{"compound": "gold gallium selenide AuGaSe2", "space_group": "Cc", "method": "the RPA on the volume (on r2SCAN's orbitals)", "RPA equilibrium volume [Å³ per atom]": 23.95}
{"compound": "thorium tin nitride Th2SnN2", "space_group": "I4/mmm", "method": "the RPA on the volume (on r2SCAN's orbitals)", "RPA equilibrium volume [Å³ per atom]": 23.00}